Simulation summary

r2SCAN run on Nb9TiBa4O18 (space group P4/mmm) finished: net transport spin polarization along the majority-spin direction = 0.00 %, lowest intraband plasma frequency over all polarization directions = 1.06 eV, ωp (maximum over directions) = 3.21 eV, resistivity–MFP product = 34.6 10⁻¹⁶ Ω m², best-axis ρλ product = 24.7 10⁻¹⁶ Ω m², resistivity–mean free path product along the least favorable axis = 176.9 10⁻¹⁶ Ω m²
r2SCAN run on Ni2W3N (space group P4132) finished: net transport spin polarization along the majority-spin direction = 0.00 %, lowest intraband plasma frequency over all polarization directions = 1.58 eV, ωp (maximum over directions) = 1.58 eV, resistivity–MFP product = 37.9 10⁻¹⁶ Ω m², best-axis ρλ product = 37.9 10⁻¹⁶ Ω m², resistivity–mean free path product along the least favorable axis = 37.9 10⁻¹⁶ Ω m²
r2SCAN run on BiSc2Te (space group P63/mmc) finished: net transport spin polarization along the majority-spin direction = 0.00 %, lowest intraband plasma frequency over all polarization directions = 2.72 eV, ωp (maximum over directions) = 3.23 eV, resistivity–MFP product = 21.3 10⁻¹⁶ Ω m², best-axis ρλ product = 19.8 10⁻¹⁶ Ω m², resistivity–mean free path product along the least favorable axis = 25.0 10⁻¹⁶ Ω m²
r2SCAN run on Nb3C (space group Pmmn) finished: net transport spin polarization along the majority-spin direction = 0.00 %, lowest intraband plasma frequency over all polarization directions = 3.63 eV, ωp (maximum over directions) = 4.14 eV, resistivity–MFP product = 15.3 10⁻¹⁶ Ω m², best-axis ρλ product = 13.5 10⁻¹⁶ Ω m², resistivity–mean free path product along the least favorable axis = 16.6 10⁻¹⁶ Ω m²
r2SCAN+D4 run on IrSb2 (space group P-1) finished: net transport spin polarization along the majority-spin direction = 0.00 %, root-mean-square band velocity at EF = 4.81 10⁵ m/s, lowest intraband plasma frequency over all polarization directions = 1.52 eV, maximum Drude plasma frequency = 2.45 eV, resistivity–MFP product = 62.4 10⁻¹⁶ Ω m², best-axis ρλ product = 47.9 10⁻¹⁶ Ω m²
r2SCAN run on Ga3Nb5 (space group I4/mcm) finished: net transport spin polarization along the majority-spin direction = 0.00 %, lowest intraband plasma frequency over all polarization directions = 2.00 eV, ωp (maximum over directions) = 3.75 eV, resistivity–MFP product = 22.7 10⁻¹⁶ Ω m², best-axis ρλ product = 13.8 10⁻¹⁶ Ω m², resistivity–mean free path product along the least favorable axis = 33.3 10⁻¹⁶ Ω m²
r2SCAN run on TiRh2Ge (space group I4/mmm) finished: net transport spin polarization along the majority-spin direction = 0.00 %, lowest intraband plasma frequency over all polarization directions = 1.93 eV, ωp (maximum over directions) = 4.28 eV, resistivity–MFP product = 28.4 10⁻¹⁶ Ω m², best-axis ρλ product = 15.0 10⁻¹⁶ Ω m², resistivity–mean free path product along the least favorable axis = 51.3 10⁻¹⁶ Ω m²
r2SCAN+rVV10 run on LiSb2Te4 (space group R-3m) finished: net transport spin polarization along the majority-spin direction = 0.00 %, root-mean-square band velocity at EF = 5.31 10⁵ m/s, lowest intraband plasma frequency over all polarization directions = 2.27 eV, resistivity–MFP product = 29.7 10⁻¹⁶ Ω m², best-axis ρλ product = 24.9 10⁻¹⁶ Ω m², resistivity–mean free path product along the least favorable axis = 48.5 10⁻¹⁶ Ω m²